crystal & space group & lab value & method & result \\
\hline
BeCrO4 & I-4 & - & r²SCAN & density 2.33 g/cm³; E_coh per atom 5.22 eV atom⁻¹ \\
NH4F & P63mc & density 1.009 g/cm³ (solid, 298 K) & optB86b-vdW & density 1.00 g/cm³; energy relative to competing phases -26 meV per atom \\
La5Ge3C & P63/mcm & - & r2SCAN+rVV10 & density 6.32 g/cm³; energy relative to competing phases 95 meV per atom; E_coh per atom 5.30 eV atom⁻¹; electronic DOS g(EF) 0.95 per eV per atom \\
PtBe4C & P4/mmm & - & r2SCAN+rVV10 & density 7.63 g/cm³; energy relative to competing phases 148 meV per atom; E_coh per atom 5.22 eV atom⁻¹; electronic DOS g(EF) 0.08 per eV per atom \\